We ran PET-OMat-S (machine-learned potential) on PtPdNi2Si2Ge2 (Pm) and found that its shear modulus (Hill average) is 55.90 GPa, its Young's modulus (Hill average) is 148.3 GPa, its highest zone-centre vibration of the computed cell is 360.2 cm⁻¹ and its energy of mixing from PtPdNi2Si4 and PtPdNi2Ge4 in the Pm structure is 28.16 meV/atom. We ran SevenNet-0 (machine-learned potential) on Fe<sub>3</sub>Ni<sub>2</sub> (C2/m) and found that its shear modulus (Hill average) is 50.00 GPa, its Young's modulus (Hill average) is 133.4 GPa, its Poisson's ratio (Hill average) is 0.334, its longitudinal speed of sound in a polycrystal is 4.903 km/s, its transverse speed of sound in a polycrystal is 2.449 km/s and its elastic Debye temperature is 364.0 K. Experimentally, Fe0.60Ni0.40 (alloy, Fm-3m) has a shear modulus of 72 GPa (paramagnetic-state modulus). We ran DFT-PBEsol on ScYO<sub>3</sub> (R32) and found that its shear modulus (Hill average) is 71.56 GPa, its Young's modulus (Hill average) is 187.4 GPa, its elastic constant C11 is 294.6 GPa, its elastic constant C12 is 149.3 GPa, its elastic constant C13 is 106.8 GPa and its elastic constant C33 is 203.5 GPa. When In2SbP (P-4m2) is calculated with revPBE+D3(BJ) (remark: doubtful), the shear modulus (Hill average) is 20.26 GPa, the Young's modulus (Hill average) is 53.96 GPa, the Poisson's ratio (Hill average) is 0.332, the longitudinal speed of sound in a polycrystal is 3.903 km/s, the transverse speed of sound in a polycrystal is 1.958 km/s and the elastic Debye temperature is 210.3 K. We ran DFT-PBEsol on BaLa2ZrO6 (P21/c) and found that its shear modulus (Hill average) is 43.15 GPa, its Young's modulus (Hill average) is 112.1 GPa, its Poisson's ratio (Hill average) is 0.299, its longitudinal speed of sound in a polycrystal is 5.023 km/s and its transverse speed of sound in a polycrystal is 2.691 km/s. When Bi<sub>3</sub>GaO<sub>6</sub> (R3) is calculated with SevenNet-0 (machine-learned potential), the shear modulus (Hill average) is 17.92 GPa, the Young's modulus (Hill average) is 49.99 GPa, the elastic constant C11 is 143.7 GPa, the elastic constant C12 is 112.8 GPa, the elastic constant C13 is 52.80 GPa and the elastic constant C33 is 75.25 GPa. When HfPt2Se6 (C2/m) is calculated with PBE+D3(BJ), the shear modulus (Hill average) is 24.67 GPa and the Young's modulus (Hill average) is 61.77 GPa. When ordered CdTe<sub>0.5</sub>Se<sub>0.5</sub> (P-4m2) is calculated with DFT-PBEsol, the shear modulus (Hill average) is 14.60 GPa, the Young's modulus (Hill average) is 39.65 GPa, the highest zone-centre vibration of the computed cell is 173.3 cm⁻¹, the energy of mixing from CdTe and CdSe in the F-43m structure is 13.54 meV/atom, the Poisson's ratio (Hill average) is 0.358 and the longitudinal speed of sound in a polycrystal is 3.388 km/s.